Calculated properties

| compound | system | method | remark | result |
|---|---|---|---|---|
| an isolated pair of neutral F and Re atoms | lowest electronic state found, relative to the separate atoms | scalar-relativistic PBE0 | not checked against measurements | interaction energy (0.2 Å apart) 10503.4 eV; interaction energy (0.25 Å apart) 6454.7 eV; interaction energy (0.3 Å apart) 4164.2 eV; interaction energy (0.35 Å apart) 2765.5 eV; interaction energy (0.4 Å apart) 1905.7 eV; interaction energy (0.45 Å apart) 1355.3 eV |
| pair of neutral S and Xe atoms in vacuum | lowest electronic state found, relative to the separate atoms | scalar-relativistic MP2 | not checked against measurements | interaction energy (2.6 Å apart) 0.801 eV; interaction energy (2.8 Å apart) 0.400 eV; interaction energy (3 Å apart) 0.186 eV; interaction energy (3.25 Å apart) 0.055 eV |
| pair of neutral H and In atoms in vacuum | lowest electronic state found, relative to the separate atoms | scalar-relativistic PBE0 | not checked against measurements | interaction energy (0.25 Å apart) 647.2 eV; interaction energy (0.3 Å apart) 440.0 eV; interaction energy (0.35 Å apart) 305.4 eV; interaction energy (0.4 Å apart) 215.7 eV; interaction energy (0.45 Å apart) 155.1 eV; interaction energy (0.5 Å apart) 113.7 eV |
| an isolated pair of neutral Cr and Cs atoms | lowest electronic state found, relative to the separate atoms | scalar-relativistic Hartree-Fock | not checked against measurements | interaction energy (1.3 Å apart) 58.20 eV; interaction energy (1.4 Å apart) 40.54 eV; interaction energy (1.5 Å apart) 28.77 eV; interaction energy (1.6 Å apart) 20.74 eV; interaction energy (1.8 Å apart) 10.98 eV; interaction energy (2 Å apart) 6.015 eV |
| pair of neutral I and Bi atoms in vacuum | lowest electronic state found, relative to the separate atoms | scalar-relativistic r2SCAN | not checked against measurements | interaction energy (0.9 Å apart) 616.9 eV; interaction energy (1 Å apart) 393.8 eV; interaction energy (1.1 Å apart) 255.3 eV |
| pair of neutral Zr and Mo atoms in vacuum | lowest electronic state found, relative to the separate atoms | scalar-relativistic r2SCAN | not checked against measurements | interaction energy (0.3 Å apart) 10164.2 eV; interaction energy (0.35 Å apart) 6865.2 eV; interaction energy (0.4 Å apart) 4890.3 eV; interaction energy (0.45 Å apart) 3446.9 eV; interaction energy (0.5 Å apart) 2467.4 eV; interaction energy (0.6 Å apart) 1373.0 eV |
| pair of neutral Zr and Te atoms in vacuum | lowest electronic state found, relative to the separate atoms | scalar-relativistic ωB97M-V | not checked against measurements | interaction energy (2.4 Å apart) -3.584 eV |
| an isolated pair of neutral B and Ag atoms | lowest electronic state found, relative to the separate atoms | scalar-relativistic Hartree-Fock | not checked against measurements | interaction energy (0.4 Å apart) 924.4 eV; interaction energy (0.45 Å apart) 674.3 eV; interaction energy (0.5 Å apart) 505.6 eV; interaction energy (0.6 Å apart) 297.4 eV; interaction energy (0.7 Å apart) 172.8 eV; interaction energy (0.8 Å apart) 99.96 eV |
| pair of neutral C and Ag atoms in vacuum | lowest electronic state found, relative to the separate atoms | scalar-relativistic CCSD(T) | not checked against measurements | interaction energy (1.6 Å apart) 0.092 eV; interaction energy (1.8 Å apart) -1.234 eV |
| pair of neutral Rb and Hg atoms in vacuum | lowest electronic state found, relative to the separate atoms | scalar-relativistic PBE0 | not checked against measurements | interaction energy (0.8 Å apart) 669.1 eV; interaction energy (0.9 Å apart) 412.8 eV; interaction energy (1 Å apart) 259.6 eV; interaction energy (1.1 Å apart) 167.4 eV; interaction energy (1.2 Å apart) 110.5 eV; interaction energy (1.3 Å apart) 74.34 eV |
| pair of neutral Cd and Lu atoms in vacuum | lowest electronic state found, relative to the separate atoms | scalar-relativistic ωB97M-V | not checked against measurements | interaction energy (0.4 Å apart) 7660.7 eV; interaction energy (0.45 Å apart) 5294.3 eV; interaction energy (0.5 Å apart) 3723.4 eV; interaction energy (0.6 Å apart) 1993.6 eV; interaction energy (0.7 Å apart) 1137.5 eV; interaction energy (0.8 Å apart) 664.8 eV |
| pair of neutral N and Cd atoms in vacuum | lowest electronic state found, relative to the separate atoms | scalar-relativistic r2SCAN | not checked against measurements | interaction energy (1 Å apart) 51.07 eV; interaction energy (1.1 Å apart) 32.45 eV; interaction energy (1.2 Å apart) 20.55 eV; interaction energy (1.3 Å apart) 12.88 eV; interaction energy (1.4 Å apart) 7.929 eV; interaction energy (1.5 Å apart) 4.783 eV |